Calculated properties

r²SCAN run on NiPd2AuAl4 (R-3m) finished: reflectance (λ = 450 nm) = 51 %, reflectance (λ = 550 nm) = 47 %, reflectance (λ = 633 nm) = 38 %, reflectance (λ = 650 nm) = 38 %
r²SCAN run on ZnAgZr2 (No. 123) finished: volume = 19.1 A^3/atom